Q: What does PBE+D3(BJ) give for an arsenic-for-selenium substitution (site 3 of 3) in MoSSe3W [P3m1] (1 in 12)?
A: The substitution energy is 1.49 eV.

Task: estimate the PET-OMAD-S (machine-learned potential) result for a bromine-for-selenium substitution in PdSeTe [P3m1] (1 in 9).
Answer: substitution energy 0.03 eV